Calculated properties

Q: What does r2SCAN give for an O atom (bonded to 4 In; 3.37 Å from the defect) at an O vacancy (charge +2; the missing O was bonded to 3 In; nearest metals In at 2.1 Å, In at 2.3 Å, In at 2.5 Å, In at 2.9 Å and In at 3.4 Å) in In-Ga-Zn oxide (amorphous, 10:1:1 metal atomic ratio) (remark: such values missed their lab check; a learned potential made the glass; the sign means little, as η is near 1)?
A: The ¹⁷O C_Q is -2.28 MHz and the quadrupole asymmetry parameter η is 0.97.

Q: What does rev-vdW-DF2 give for adsorbed C2H6 on θ-phase TaN(0001) with every next-layer N site taken by NH (molecularly adsorbed at 1.12 per nm²) (remark: not checked against measurements; an idealized termination)?
A: The ΔE_ads (negative means binding) is -0.21 eV.

Task: estimate the r2SCAN result for Pt at the coincidence interface of Cu(111) with bcc Ta(110) (areal solute density 1/0.78 nm⁻², commensurate 14:10 surface cells, θ = 10.2°, ε(Ta) = 3.1%, -2.7%) (remark: this method missed its lab check; an idealized interface, with no sites tried inside the Ta; the conductor would break within itself first).
Answer: change in Griffith work of interfacial separation per solute atom (Rice-Wang, negative if embrittling), solute on the tantalum fracture surface -0.28 eV and change in ideal work of separation per area, solute remaining on the Ta surface -0.06 J/m²

Q: What does B3LYP-D4/C-PCM with no outer waters give for [Ni(C4H5NO4)(H2O)3](aq) (octahedral, triplet, ligand bound by 1 amine N and 2 carboxyl O; ligand, in any protonation state: L-aspartate)?
A: The shortest distance from Ni to a coordinated carboxyl O atom is 2.041 Å, the length of the longest nickel–carboxyl oxygen bond is 2.060 Å, the d(Ni–N_amine) is 2.063 Å and the Ni–O(water) bond distance is 2.127 Å.

Q: What does r²SCAN-D4/SMD//B3LYP-D4 with no outer waters give for the reaction [Co(H2O)6]²⁺ + C4H5NO4²⁻ ⇌ [Co(C4H5NO4)(H2O)3] + 3 H2O in aqueous solution (ligand, in any protonation state: iminodiacetate) (remark: the same calculation in ωB97M-V/SMD missed its lab check; the method's mean absolute error on like measurements is 8.8 log units)?
A: The log10 of the complex formation constant at 25 °C is 21.2.

Q: What does r2SCAN give for a freestanding 1.1 nm (111) film of Rh [Fm-3m] (5 atomic planes, ordered array of 8 Cl adatoms per nm² on the upper surface, at 300 K, current flow in the [10-1] direction) (remark: not checked against measurements; the adsorbed atoms are so close that they probably repel and overlap)?
A: The Sharvin conductance per unit width with E_F shifted by -0.2 eV is 23.0 G₀/nm, the Sharvin conductance per unit width with E_F shifted by -0.1 eV is 22.2 G₀/nm, the Sharvin conductance per unit width with E_F shifted by +0.1 eV is 20.6 G₀/nm and the Sharvin conductance per unit width with E_F shifted by +0.2 eV is 20.6 G₀/nm.

Q: What does HSE06 give for C on O's site next to interstitial H in HfZrO4 [Pc] (an ordered alloy, in its lowest form at each charge) (remark: not checked against measurements)?
A: The formation energy relative to the unstrained crystal at -1.5% hydrostatic volume strain, charge +1, Fermi energy at the valence band edge is 129 meV, the formation energy relative to the unstrained crystal at +1.5% hydrostatic volume strain, charge +1, Fermi energy at the valence band edge is -132 meV, the strain-induced shift in formation energy under -2% in-plane biaxial strain on (001), q = +1, E_F = E_VBM is 181 meV, the strain-induced shift in formation energy under +2% in-plane biaxial strain on (001), q = +1, E_F = E_VBM is -186 meV, the change in defect formation energy at -1% strain under uniaxial stress along [100], charge state +1, Fermi level at the VBM is -9 meV and the change in defect formation energy at +1% strain under uniaxial stress along [100], charge state +1, Fermi level at the VBM is 8 meV.

Task: estimate the r2SCAN result for the bcc Ta(110) / fcc Ir(111) junction (listed from the bottom up, matched at 5:6 surface cells, strained by up to 0.6%, each crystal's close-packed rows turned from the last one's by 19°) (remark: this method missed its lab check; an idealized interface).
Answer: work of adhesion of Ir on Ta 5.71 J/m²